Simulation summary

harmonic transition-state theory on RPBE//rev-vdW-DF2 predicts that AlH₂Cl* → AlH₂* + Cl* on Ir(111) (remark: the barrier may be far too high, as the path may not begin at the reactant's lowest pose) has a log10 of the reactive sticking probability at 300 °C of 0.0.
harmonic transition-state theory on optB88-vdW//rev-vdW-DF2 gives the reaction Cu(hfac)2* → Cu(CF3C(O)CC(CF3)O)(hfac)* + H* on Al-terminated θ-CuAl2(001) precovered with 3.8 C2H5 per nm² (1.83 nm² cell, hfac: hexafluoroacetylacetonate) (remark: the same calculation in rev-vdW-DF2 missed its lab check on clean surfaces' barriers; the barrier may be too high, as the path starts above the reactants' lowest state; the layer rearranges into a higher form than its reference, and a lower one may exist; may be too fast, as any rise to the separated fragments isn't counted) a log10 of the unblocked reaction probability per gas-surface encounter at 300 °C (no blocking by the layer) of 0.0.
harmonic transition-state theory on rev-vdW-DF2 gives the reaction Ru(cymene)(chd)* → Ru(cyclo[C(CH(CH3)2)CHCHC(CH2)CHCH])(chd)* + H* on Ru(0001) precovered with 5.7 NH per nm² (1.59 nm² cell, chd: 1,3-cyclohexadiene, cymene: p-cymene) (remark: this method missed its lab check on clean surfaces' barriers; any barrier to entering the layer is left out; may be too fast, as any rise to the separated fragments isn't counted) a log10 of the unblocked reaction probability per gas-surface encounter at 300 °C (no blocking by the layer) of -0.9.
harmonic transition-state theory on RPBE//rev-vdW-DF2 gives SiI(CH₃)₃(a) → SiI(CH₃)₂(a) + CH₃(a) on the copper (111) surface (remark: only an estimate, as no saddle converged) a log10 of the reactive sticking probability at 300 °C of -20.3.
harmonic transition-state theory on r²SCAN+rVV10//rev-vdW-DF2 predicts that the elementary step MoCl₄* → MoCl₃* + Cl* on Cl-covered Mo(110) with 5.3 preadsorbed Cl atoms per nm² (1.12 nm² cell) (remark: the same calculation in rev-vdW-DF2 missed its lab check on clean surfaces' barriers; the layer rearranges into a higher form than its reference, and a lower one may exist; may be too fast, as any rise to the separated fragments isn't counted; further bonds break past the saddle) has a log10 of the unblocked reaction probability per gas-surface encounter at 300 °C (no blocking by the layer) of 0.0.
harmonic transition-state theory on rev-vdW-DF2 predicts that the dissociation of adsorbed Si₂H₆ into adsorbed SiH₃SiH₂ and H on Mo-covered, Si-terminated tetragonal MoSi₂(112) (19.4 Mo nm⁻²) (1.24 nm² cell) (remark: this method missed its lab check on clean surfaces' barriers; the surface itself rearranges; the layer rearranges into a lower form than its reference; only an estimate, as no saddle converged) has a log10 of the reactive sticking probability at 300 °C of 0.0.
harmonic transition-state theory on r²SCAN+rVV10//rev-vdW-DF2 gives the reaction Al(EtCp)I2* → AlI2* + (EtCp)* on Al/Co-terminated CoAl(110) (remark: the same calculation in rev-vdW-DF2 missed its lab check on barriers; the energy of spin polarization is rev-vdW-DF2's; the program warned about an electronic state; the barrier may be far too high, as the path may not begin at the reactant's lowest pose; the slab's lower magnetic state isn't used) a log10 of the reactive sticking probability at 300 °C of 0.0.
harmonic transition-state theory on RPBE//rev-vdW-DF2 gives SiHI₃* dissociation into SiI₃* and H* on the Si-terminated C49-TiSi₂(021) surface (a < c < b) a log10 of the reactive sticking probability at 300 °C of -9.6.
harmonic transition-state theory on r²SCAN+rVV10//rev-vdW-DF2 predicts that N₂H₄(ads) → NH₂NH(ads) + H(ads) on acetylacetonate-covered Rh(111) (1.9 ligands/nm²) (1.57 nm² cell, acac: acetylacetonate) (remark: the same calculation in rev-vdW-DF2 missed its lab check on clean surfaces' barriers; the barrier may be too high, as the path starts above the reactants' lowest state; any barrier to entering the layer is left out; the slab's lower magnetic state isn't used) has a log10 of the unblocked reaction probability per gas-surface encounter at 300 °C (no blocking by the layer) of 0.0.
harmonic transition-state theory on RPBE//rev-vdW-DF2 gives the reaction TaCp(CO)4* → TaCp(CO)3* + CO* on Si-terminated TaSi2(10-12) (remark: no saddle, and the path may rise further) a log10 of the reactive sticking probability at 300 °C of -21.1.
harmonic transition-state theory on RPBE//rev-vdW-DF2 predicts that the reaction Co(iPr-amd)2* → Co(CH3CH(CH3)NC(CH2)NCH(CH3)CH3)(iPr-amd)* + H* on Si-terminated CoSi2(111) precovered with 5.4 Cl per nm² (1.49 nm² cell, iPr-amd: N,N'-diisopropylacetamidinate) (remark: may be too fast, as any rise to the separated fragments isn't counted; may be bound too weakly, as this method favours another spin) has a log10 of the unblocked reaction probability per gas-surface encounter at 300 °C (no blocking by the layer) of -20.7.
harmonic transition-state theory on rev-vdW-DF2 gives WO₂* → WO* + O* on the Si-terminated tetragonal WSi₂(112) surface (remark: this method missed its lab check on barriers) a log10 of the reactive sticking probability at 300 °C of 0.0.
harmonic transition-state theory on RPBE//rev-vdW-DF2 gives the reaction Al(C2H5)3* → Al(C2H5)2* + C2H5* on Al/Ni-terminated NiAl(110) precovered with 4.3 CO per nm² (0.94 nm² cell) (remark: may be too fast, as any rise to the separated fragments isn't counted) a log10 of the unblocked reaction probability per gas-surface encounter at 300 °C (no blocking by the layer) of -14.4.